Calculated properties

compound, system, method, remark, result
amorphous Al2O3 with 7.2 F per nm², "reaction Hf(OtBu)4 → Hf(OtBu)3* + OtBu* (Hf(OtBu)4 = tetrakis(tert-butoxo)hafnium), 2.22 nm² cell", r²SCAN+rVV10, this method missed its lab check on barriers; a higher saddle may lie on the way; an unconfirmed saddle; one patch of a glass that a learned potential made; the slab has a lower form, transition-state energy (relative to the separated reactants) -2.56 eV
clean (110) surface of tungsten, "reaction HfCl4 → HfCl3* + Cl* at a full inhibitor layer of butylsilane (bound by SiH3(nBu) → SiC4H11* + ½ H2; 4.7 per nm²), less one molecule per cell,, slab cell with a surface area of 1.48 nm²", r²SCAN+rVV10, "not checked against measurements; from a constrained structure, not a true saddle; the reference layer relaxed to a lower form; the top may be a constrained point on the way into the layer", "transition-state energy (relative to the separated reactants) -0.02 eV; shift of the transition-state energy by the inhibitor (inhibited less uninhibited surface, each at its best site) 3.00 eV"
amorphous HfO2 with 6.7 OH per nm², "reaction O-H* + Hf(NO3)4 → O-Hf(NO3)3* + HNO3 at a full inhibitor layer of (dimethylamino)trimethylsilane (bound by SiMe3(NMe2) + H* → SiC3H9* + C2H7N; 2.5 per nm²), 1.19 nm² cell", optB88-vdW//r²SCAN+rVV10, "not checked against measurements; from a constrained structure, not a true saddle; one patch of a glass that a learned potential made", "transition-state energy (relative to the separated reactants) 0.17 eV; activation barrier (from the adsorbed state) 1.03 eV; shift of the transition-state energy by the inhibitor (inhibited less uninhibited surface, each at its best site) 1.70 eV"
bare Co(0001), "reaction Ru(tmm)(CO)3 → C7H5O3Ru* + H* (by C-H scission; Ru(tmm)(CO)3 = tricarbonyl(trimethylenemethane)ruthenium) at a full inhibitor layer of butanal (bound by butanal → C4H7O* + ½ H2; 6.1 per nm²), less one molecule per cell,, 1.47 nm² cell", r²SCAN+rVV10, "not checked against measurements; an unconfirmed saddle; the inhibitors move aside, over an unknown barrier; the reference layer relaxed to a lower form; the top may be a constrained point on the way into the layer", "transition-state energy (relative to the separated reactants) 1.41 eV; activation barrier (from the adsorbed state) 1.79 eV; shift of the transition-state energy by the inhibitor (inhibited less uninhibited surface, each at its best site) 3.80 eV"
bare Ru(0001), "reaction Hf(MeCp)2Me2 → C14H19Hf* + H* (by C-H scission; Hf(MeCp)2Me2 = dimethylbis(methylcyclopentadienyl)hafnium) at a full inhibitor layer of butanethiol (bound by BuSH → C4H9S* + ½ H2; 5.7 per nm²), 1.57 nm² cell", r²SCAN+rVV10, "not checked against measurements; from a constrained structure, not a true saddle", "transition-state energy (relative to the separated reactants) 5.33 eV; activation barrier (from the adsorbed state) 5.93 eV; shift of the transition-state energy by the inhibitor (inhibited less uninhibited surface, each at its best site) 8.05 eV"
pristine TiN(100), "reaction [C4H9S]* + AlH3(NMe3) → H* + [C4H9S]AlH2(NMe3) (AlH3(NMe3) = trihydrido(trimethylamine)aluminium) at a full inhibitor layer of butanethiol (bound by BuSH → C4H9S* + ½ H2; 5.6 per nm²), less one molecule per cell,, slab cell with a surface area of 1.78 nm²", rev-vdW-DF2//r²SCAN+rVV10, "not checked against measurements; from a constrained structure, not a true saddle; the products lie above the transition state; the reference layer relaxed to a lower form; the top may be a constrained point on the way into the layer", transition-state energy (relative to the separated reactants) 0.22 eV
clean (111) surface of copper, "reaction HfCp(NMe2)3 → C11H22HfN3* + H* (by C-H scission; HfCp(NMe2)3 = (cyclopentadienyl)tris(dimethylamido)hafnium) at a full inhibitor layer of thiophene (bound by thiophene → C4H3S* + ½ H2; 4.7 per nm²), less one molecule per cell,, slab cell with a surface area of 1.48 nm²", rev-vdW-DF2//r²SCAN+rVV10, not checked against measurements, "transition-state energy (relative to the separated reactants) 0.37 eV; activation barrier (from the adsorbed state) 0.98 eV; shift of the transition-state energy by the inhibitor (inhibited less uninhibited surface, each at its best site) 0.71 eV"
"bare WC(0001), ending in W", "reaction HfCl4 → HfCl3* + Cl* at a full inhibitor layer of aniline (bound by aniline → C6H6N* + ½ H2; 3.4 per nm²), 0.88 nm² cell", optB88-vdW//r²SCAN+rVV10, "not checked against measurements; the inhibitors move aside, over an unknown barrier; the layer has a lower form", transition-state energy (relative to the separated reactants) 0.15 eV; activation barrier (from the adsorbed state) 1.15 eV; reaction energy (from the separated reactants to the adsorbed products) -1.98 eV
"Si0.5Ge0.5(100) whose mixed Si-Ge dimers bear OH on Si and H on Ge, on alternating sides of the row", "reaction Ge-H* + Ru(tmm)(CO)3 → Ge-Ru(CO)3(tmm·H)* (Ru(tmm)(CO)3 = tricarbonyl(trimethylenemethane)ruthenium), slab cell with a surface area of 1.22 nm²", HSE06-D3(BJ)//r²SCAN+rVV10 with a ωB97M-V cluster correction, r2SCAN+rVV10 missed its lab check on barriers; one random arrangement of the alloy, transition-state energy (relative to the separated reactants) 1.09 eV
"amorphous MoO3 with 4.1 OH per nm² (a model of molybdenum's native oxide), carrying the product of Mo(cht)(CO)3 → Mo(cht)(CO)2* + CO", "reaction Mo(cht)(CO)2* + H2 → MoH(cht)(CO)2* + H* (with that H on an atom that held the fragment), slab cell with a surface area of 1.46 nm²", HSE06-D3(BJ)//r²SCAN+rVV10, not checked against measurements; a higher saddle may lie on the way; a lower path may exist; a spin crossing wasn't calculated; one patch of a glass that a learned potential made; the precursor's own reaction is doubtful; the reference surface relaxed to a lower form; the surface rearranged as it relaxed, transition-state energy (relative to the separated reactants) 1.49 eV
wurtzite-type CoO(0001) surface with a bridging OH coverage of 5.7 nm⁻² (model of the native oxide of Co), "reaction C6H11O* + H2O → C6H12O + OH* at a full inhibitor layer of 3-hexyne (bound by hexyne + H* → C6H11*; 2.8 per nm²), slab cell with a surface area of 1.40 nm²", HSE06-D3(BJ)//r²SCAN+rVV10, r2SCAN+rVV10 missed its lab check on layers' densities and losses; a higher saddle may lie on the way; the top comes before the co-reactant splits, transition-state energy (relative to the separated reactants) 0.49 eV
a-Si3N4 slab terminated by NH2 (4.3 nm⁻²) and NH (4.3 nm⁻²), "reaction [C8H18O3P]* + Ru(tmm)(CO)3 → [C8H18O3P]Ru(tmm)(CO)2* + CO (Ru(tmm)(CO)3 = tricarbonyl(trimethylenemethane)ruthenium) at a full inhibitor layer of octylphosphonic acid (bound by OctPO3H2 + NH2* → PC8H18O3* + NH3; 4.3 per nm²), less one molecule per cell,, slab cell with a surface area of 1.16 nm²", ωB97M-V//r²SCAN+rVV10, "not checked against measurements; a lower path may exist; a structure isn't fully relaxed; energies may be too low, as the slab itself rearranged; from a constrained structure, not a true saddle; its edge-sharing tetrahedra may be unusually reactive; one patch of a glass that a learned potential made; the reference layer relaxed to a lower form; the slab has a lower form", transition-state energy (relative to the separated reactants) 4.16 eV; activation barrier (from the adsorbed state) 4.94 eV